Simulation summary

crystal & symmetry & method & vibrational frequency with the highest IR intensity [cm^-1] & highest infrared intensity among the vibrational modes [km/mol] & total infrared absorption intensity [km/mol] & highest infrared-active longitudinal optical mode frequency [cm^-1] \\
\hline
monoclinic lead cobalt tungstate (Pb2CoWO6) & C2/m, monoclinic & r²SCAN+U and HSE06 & 565 & 1285 & 12450 & 694 \\
Zn$_{3}$MnS$_{4}$ & P3m1 & r²SCAN and HSE06 & 274 & 736 & 2107 & 349 \\
KO$_{3}$ (potassium ozonide) & I4/mcm & r²SCAN and HSE06 & 887 & 483 & 713 & 1079 \\
Gd$_{6}$MoO$_{12}$ & R-3 & r²SCAN and HSE06 & 312 & 6510 & 21862 & 682 \\